Calculated properties

At the RPBE//rev-vdW-DF2 level, the reaction Rh(CO)* → Rh* + CO* on Si-terminated MnP-type RhSi(011) (axes b < a < c) precovered with 15.2 Si per nm² (supercell area of 1.58 nm²) (remark: the surface itself rearranges; the clean surface was searched harder than the layer; the top lies below the separated reactants or products) shows a change in apparent activation energy relative to the clean surface, both measured from the gas phase of -1.04 eV. According to optB88-vdW//rev-vdW-DF2, the reaction SiHCl3* → SiHCl2* + Cl* on Si-terminated NbSi2(10-12) precovered with 9.1 Cl per nm² (1.53 nm² cell) (remark: the same calculation in rev-vdW-DF2 missed its lab check on clean surfaces' barriers; the layer has a lower arrangement that the search missed; the surface itself rearranges; counts from the reactant's rearranged layer; the top may be too high, as its layer is in a higher form than the reactant's; the search may have missed a lower arrangement of the layer; may include a further rebuilding of the surface; the clean surface's value is doubtful; it binds differently on the clean surface) has a change in apparent activation energy relative to the clean surface, both measured from the gas phase of 2.09 eV. At the RPBE//rev-vdW-DF2 level, the reaction Co(iPr-dad)2* → Co(CH3CH(CH3)NCHCNCH(CH3)CH3)(iPr-dad)* + H* on Si-terminated CoSi2(111) precovered with 5.4 Cl per nm² (1.49 nm² cell, iPr-dad: 1,4-diisopropyl-1,4-diazabutadiene) (remark: the barrier may be too high, as the path starts above the reactants' lowest state) shows a change in apparent activation energy relative to the clean surface, both measured from the gas phase of -0.14 eV. At the rev-vdW-DF2 level, the reaction H2* → 2 H* on Ir(211) precovered with 2.2 (EtCp) per nm² (1.82 nm² cell) (remark: this method missed its lab check on clean surfaces' barriers; the saddle is mainly another motion than the bond's breaking; the clean surface's cell may differ in width; the clean surface's value is doubtful) shows a change in apparent activation energy relative to the clean surface, both measured from the gas phase of -0.04 eV. According to rev-vdW-DF2, the reaction N2O* → N2* + O* on Rh(111) precovered with 1.3 hfac per nm² (1.57 nm² cell, hfac: hexafluoroacetylacetonate) (remark: this method missed its lab check on clean surfaces' barriers; the clean surface's cell may differ in width) has a change in apparent activation energy relative to the clean surface, both measured from the gas phase of 0.00 eV. At the r²SCAN+rVV10//rev-vdW-DF2 level, the reaction Ru(cod)(CO)3* → Ru(cod)(CO)2* + CO* on Ru(0001) precovered with 7.5 O per nm² (1.59 nm² cell, cod: 1,5-cyclooctadiene) (remark: the same calculation in rev-vdW-DF2 missed its lab check on clean surfaces' barriers; the barrier may be far too high, as the path may not begin at the reactant's lowest pose; the clean surface's value is doubtful) shows a change in apparent activation energy relative to the clean surface, both measured from the gas phase of 1.68 eV. According to optB88-vdW//rev-vdW-DF2, the reaction Ti(CH3NCH2)(N(CH3)2)* → Ti(N(CH3)2)* + CH3NCH2* on Al-terminated Al3Ti(110) precovered with 8.6 C per nm² (supercell area of 1.4 nm²) (remark: the same calculation in rev-vdW-DF2 missed its lab check on clean surfaces' barriers; the layer has a lower arrangement that the search missed; the barrier may be too high, as the path starts above the reactants' lowest state; the surface itself rearranges; may include a further rebuilding of the surface) has a change in apparent activation energy relative to the clean surface, both measured from the gas phase of -1.18 eV. According to RPBE//rev-vdW-DF2, N₂H₄* dissociating into NH₂NH* and H* on Mo (110) precovered with 1.1 methylbenzene per square nanometre (supercell area of 1.75 nm²) (remark: the clean surface's cell may differ in width) has a change in apparent activation energy relative to the clean surface, both measured from the gas phase of 0.11 eV. According to optB88-vdW//rev-vdW-DF2, WBr₅(ads) → WBr₄(ads) + Br(ads) on WSi₂(112) (tetragonal, Si termination, I precoverage 5.6 nm⁻²) (supercell area of 1.24 nm²) (remark: the same calculation in rev-vdW-DF2 missed its lab check on clean surfaces' barriers; the layer has a lower arrangement that the search missed; the surface itself rearranges; the layer rearranges into a higher form than its reference, and a lower one may exist; may include a further rebuilding of the surface; it binds differently on the clean surface) has a change in apparent activation energy relative to the clean surface, both measured from the gas phase of 2.97 eV. According to optB88-vdW//rev-vdW-DF2, the HCl* → Cl* + H* elementary step on the (111) facet of NiSi₂ (Si termination, 15.6 Ni/nm² precoverage) (supercell area of 1.15 nm²) (remark: the same calculation in rev-vdW-DF2 missed its lab check on clean surfaces' barriers; it binds differently on the clean surface) has a change in apparent activation energy relative to the clean surface, both measured from the gas phase of -0.35 eV. At the r²SCAN+rVV10//rev-vdW-DF2 level, I loss from adsorbed AlI₃ to give AlI₂* and I* on the Al/Sc termination of Al₃Sc(111) after preadsorption of 7.7 Br atoms nm⁻² (supercell area of 1.16 nm²) (remark: the same calculation in rev-vdW-DF2 missed its lab check on clean surfaces' barriers; it binds differently on the clean surface) shows a change in apparent activation energy relative to the clean surface, both measured from the gas phase of 3.35 eV. At the r²SCAN+rVV10//rev-vdW-DF2 level, SiHCl₃* → SiHCl₂* + Cl* on Ta-precovered, Si-terminated TaSi₂(101̄2) (17.7 Ta/nm²) (supercell area of 1.53 nm²) (remark: the same calculation in rev-vdW-DF2 missed its lab check on clean surfaces' barriers; the layer has a lower arrangement that the search missed; the saddle is mainly another motion than the bond's breaking; the clean surface's value is doubtful; further bonds break past the saddle; it binds differently on the clean surface) shows a change in apparent activation energy relative to the clean surface, both measured from the gas phase of -1.16 eV.